The initial uptake of MoCl5 after the inhibitor trimethoxy(propyl)silane (100 Pa; a layer with a one-molecule gap in each cell wherever it stays) on amorphous Si3N4 with 4.3 NH2 and 4.3 NH per nm² versus amorphous SiO2 with 4.1 OH per nm² (precursor at 10 Pa) was studied in transition-state theory on optB88-vdW//r²SCAN+rVV10 (no better than guessing on published processes) (remark: r2SCAN+rVV10 missed its lab check on sticking probabilities; first steps on ideal surfaces, not a film's selectivity; one patch of a glass that a learned potential made; the slab has a lower form; this approach missed its lab check on selectivity; uptake on Si3N4 may be too high; uptake on SiO2 may be too low), where its log10 of the uptake rate ratio of Si$_3$N$_4$ to SiO$_2$ at 250 °C equals 2.3, its log10 of the uptake rate ratio of Si$_3$N$_4$ to SiO$_2$ at 400 °C equals 2.9 and its log10 of the uptake rate ratio of Si$_3$N$_4$ to SiO$_2$ at 550 °C equals 0.5.